{"compound": "Au-Ag-In compound Au3Ag3In2", "space_group": "P3m1", "system": "(11-20)-oriented surface, t_film = 4.4 Å", "method": "r2SCAN meta-GGA", "vacuum work function [eV]": 4.5}
{"compound": "yttrium indium selenide (Y4InSe3)", "space_group": "I4/mmm", "system": "(100)-oriented surface, t_film = 5.8 Å", "method": "r²SCAN+rVV10", "vacuum work function [eV]": 3.4}
{"compound": "Y-Zn-Ga compound YZn2Ga", "system": "thin film exposing the (10-10) face, ≈7-Å-thick layer with the outermost Y substituted by Gd, indices in the ordered crystal's lattice basis", "method": "PBEsol+U+SOC", "vacuum work function [eV]": 3.1}
{"compound": "Mg-Ni compound MgNi", "space_group": "P63/mmc", "system": "(10-10)-oriented surface, t_film = 8.6 Å", "method": "r²SCAN+rVV10", "vacuum work function [eV]": 4.0}